Calculations on the reaction Ru(hfac)* + H* → Ru* + Hhfac* on Ru(0001) (Hhfac: hexafluoroacetylacetone (enol), hfac: hexafluoroacetylacetonate) with harmonic transition-state theory on r²SCAN+rVV10//rev-vdW-DF2 (remark: the same calculation in rev-vdW-DF2 missed its lab check on barriers; the saddle is only one stage's, and another may be higher; the barrier may be far too high, as the path may not begin at the reactant's lowest pose; DFT didn't follow the whole path) yield a log10(kf/s⁻¹) at 200 °C, per site at unit coverages of -7.6, a log10(kf/s⁻¹) at 300 °C, per site at unit coverages of -3.8, a log10(kf/s⁻¹) at 400 °C, per site at unit coverages of -1.2 and a 300 °C reverse rate constant per site at unit coverages, log10(k/s⁻¹) of 1.2. With harmonic transition-state theory on RPBE//rev-vdW-DF2, we obtain for *NHN → *N2 + *H over Mo(110) a log10 of the forward rate constant in s⁻¹ at 200 °C of 2.4, a log10 of the forward rate constant in s⁻¹ at 300 °C of 4.3, a log10 of the forward rate constant in s⁻¹ at 400 °C of 5.7 and a 300 °C reverse rate constant per site at unit coverages, log10(k/s⁻¹) of -0.2.